| compound | symmetry | system | functional | result | experiment |
|---|---|---|---|---|---|
| Ta3TiSi8 | C222, no. 21 | +2.4% [010] uniaxial strain, lateral dimensions fixed | r²SCAN | average distance from each atom to its closest neighbor 2.570 Å; smallest first-neighbour distance of silicon 2.498 Å; largest Si–ligand distance in the first coordination shell 3.266 Å | - |
| Nd2Mn3Sb3O14 | C2/m, no. 12 | - | PBE+U | V/N 12.8 Å³ per atom | - |
| δ-HfN | - | under 10 GPa pressure | GGA-PBE | lattice parameter a 4.491 Å; calculated density 14.12 g/cm^3; average distance from each atom to its closest neighbor 2.245 Å; smallest first-neighbour distance of hafnium 2.245 Å; largest Hf–ligand distance in the first coordination shell 2.245 Å; volumetric change -3.431 % | HfN (NaCl type, Fm-3m) at ambient pressure: density 13.6 g/cm³; HfN (rock-salt, Fm-3m) at ambient pressure: a = 4.525 Å |
| Na4BaS2I2 | P4/mmm, no. 123 | - | GGA-PBE | calculated E_gap 2.10 eV | - |